adsorbed CH$_3$O on Mo(110) with preadsorbed CH$_2$CHCH$_2$ at 2.7 per nm², 1.12 nm² of surface per periodic cell by optB88-vdW//rev-vdW-DF2 (remark: the same calculation in rev-vdW-DF2 missed its lab check on clean surfaces) → formation energy (gas-phase references: CH$_4$, H$_2$O, H$_2$) -0.48 eV, change in E$_{ads}$ with respect to the pristine surface (positive = less strongly bound) 0.16 eV
interstitial H near the interface of amorphous HfO2 on amorphous Al2O3, 4.5 Å into the amorphous HfO2 from interface 2, bonded to 1 O at charge +1, bonded to 2 Hf at charge -1, Fermi level at the VBM of amorphous HfO2, against H2 molecules by HSE06 (remark: one site in one model; not converged with the cell's size; not checked against measurements) → formation energy (q = -1) 3.91 eV